Simulation summary

Q: What does r2SCAN+rVV10 give for W on Hf's site near the interface of amorphous HfO2 on monolayer WS2 (2.3 Å into the amorphous HfO2 from interface 1, at a site bonded to 6 O) (remark: one site in one model; one charge is only metastable; not converged with the cell's size; the same calculation in HSE06 missed its lab check)?
A: The transition level above valence band of monolayer WS2 (+2/+1) is 2.20 eV.